Formula; System; Method; Remark; Result
indium gallium oxide (amorphous, 1 In per 5 Ga); O atom (bonded to 1 In and 2 Ga at 1.86 to 2.08 Å), defect-free, quenched sample 1; HSE06 on r²SCAN geometries; "such values missed their lab check; a learned potential made the glass"; ¹⁷O quadrupole coupling constant (C_Q) 4.90 MHz
amorphous InGaZnO4 of low density (5.24 g/cm³); O atom (neighbours Zn at 1.92 Å (which has 4 O), Zn at 2.01 Å (3 O), In at 2.07 Å (5 O), In at 2.42 Å (5 O)), defect-free, quenched sample 1, 1 eV broadening, energy scale calibrated to ZnO's measured peak; LAK with a full core hole on r²SCAN geometries; "not checked against measurements; a learned potential made the glass"; "peak absorption cross section at the oxygen K edge (1st peak out of 4) 0.77 Mb; peak absorption cross section at the oxygen K edge (2nd peak out of 4) 0.77 Mb; photoabsorption cross-section σ at the 3rd of 4 O K-edge peaks 0.67 Mb; O K-edge NEXAFS peak height (absolute cross section, 4th of 4 peaks) 0.43 Mb"